DFT results

* Cu₆MnTaSe₈ (F4̄3m, #216): DFT (r2SCAN) (remark: may be too low, without LO-TO splitting) maximum phonon frequency 295 cm^-1
* Hf₃Cu₄Ge₂ (P6̄2m, #189): DFT (r2SCAN) maximum phonon frequency 264 cm^-1, average phonon frequency 160 cm^-1, Debye temperature θD from the average phonon frequency 307 K, max. phononic bandgap width 0 cm^-1, ZPE 29.7 meV per atom, specific isochoric heat capacity cv at T = 298 K 0.227 J/(g K)
* SrRuO₃ (Cm, #8): DFT (r2SCAN) (remark: has imaginary modes; may be too low, without LO-TO splitting) maximum phonon frequency 673 cm^-1
* wurtzite-stannite Cu₂HgSiS₄: DFT (r2SCAN) maximum phonon frequency 531 cm^-1, maximum longitudinal phonon frequency at the Gamma point 531 cm^-1, average phonon frequency 219 cm^-1, Debye temperature θD from the average phonon frequency 420 K, max. phononic bandgap width 97 cm^-1, ZPE 40.7 meV per atom
* Mg₅(BO₃)₃F (Pnma, #62): DFT (r2SCAN) maximum phonon frequency 1423 cm^-1, maximum longitudinal phonon frequency at the Gamma point 1423 cm^-1, average phonon frequency 522 cm^-1, Debye temperature θD from the average phonon frequency 1002 K, max. phononic bandgap width 229 cm^-1, ZPE 97.1 meV per atom
* LuP₃O₉ (Cc, #9): DFT (r2SCAN) maximum phonon frequency 1332 cm^-1, maximum longitudinal phonon frequency at the Gamma point 1332 cm^-1, average phonon frequency 524 cm^-1, Debye temperature θD from the average phonon frequency 1005 K, max. phononic bandgap width 156 cm^-1, ZPE 97.4 meV per atom
* CdAlCl4 (P-1): r2SCAN+rVV10 maximum phonon frequency 536 cm^-1, maximum longitudinal phonon frequency at the Gamma point 536 cm^-1, average phonon frequency 189 cm^-1, Debye temperature θD from the average phonon frequency 362 K, max. phononic bandgap width 117 cm^-1, ZPE 35.1 meV per atom
* ordered CaSe₀.₇₅S₀.₂₅ (P2/c, #13): r2SCAN+rVV10 maximum phonon frequency 297 cm^-1, maximum longitudinal phonon frequency at the Gamma point 297 cm^-1, average phonon frequency 167 cm^-1, Debye temperature θD from the average phonon frequency 320 K, max. phononic bandgap width 0 cm^-1, ZPE 31.0 meV per atom
* KGa(SeO₃)₂ (Pnma, #62): DFT (r2SCAN) maximum phonon frequency 856 cm^-1, maximum longitudinal phonon frequency at the Gamma point 856 cm^-1, average phonon frequency 350 cm^-1, Debye temperature θD from the average phonon frequency 672 K, max. phononic bandgap width 98 cm^-1, ZPE 65.2 meV per atom
* ordered AgAlTe₀.₅Se₁.₅ (C2, #5): r2SCAN+rVV10 maximum phonon frequency 382 cm^-1, maximum longitudinal phonon frequency at the Gamma point 382 cm^-1, average phonon frequency 165 cm^-1, Debye temperature θD from the average phonon frequency 316 K, max. phononic bandgap width 110 cm^-1, ZPE 30.6 meV per atom
* La(CN₂)Cl (P2₁/m, #11): DFT (r2SCAN) maximum phonon frequency 2179 cm^-1, maximum longitudinal phonon frequency at the Gamma point 2177 cm^-1, average phonon frequency 458 cm^-1, Debye temperature θD from the average phonon frequency 878 K, max. phononic bandgap width 715 cm^-1, ZPE 85.1 meV per atom
* TaP (I4₁md, #109): DFT (r2SCAN) (remark: may be too low, without LO-TO splitting) maximum phonon frequency 432 cm^-1
* NiTi₂O₂(PO₄)₂ (P2₁/c, #14): r2SCAN+U maximum phonon frequency 1222 cm^-1, maximum longitudinal phonon frequency at the Gamma point 1217 cm^-1, average phonon frequency 483 cm^-1, Debye temperature θD from the average phonon frequency 927 K, max. phononic bandgap width 158 cm^-1, ZPE 89.8 meV per atom
* Ca₂PdNbO₆ (P2₁/m, #11): DFT (r2SCAN) maximum phonon frequency 811 cm^-1, average phonon frequency 330 cm^-1, Debye temperature θD from the average phonon frequency 633 K, max. phononic bandgap width 28 cm^-1, ZPE 61.4 meV per atom, specific isochoric heat capacity cv at T = 298 K 0.528 J/(g K)
* EuMoO₄F (P2₁/c, #14): DFT (r2SCAN) maximum phonon frequency 976 cm^-1, average phonon frequency 347 cm^-1, Debye temperature θD from the average phonon frequency 666 K, max. phononic bandgap width 249 cm^-1, ZPE 64.5 meV per atom, specific isochoric heat capacity cv at T = 298 K 0.409 J/(g K)
* Nd₂WO₆ (P2₁2₁2₁, #19): DFT (r2SCAN) maximum phonon frequency 834 cm^-1, maximum longitudinal phonon frequency at the Gamma point 834 cm^-1, average phonon frequency 341 cm^-1, Debye temperature θD from the average phonon frequency 653 K, max. phononic bandgap width 66 cm^-1, ZPE 63.3 meV per atom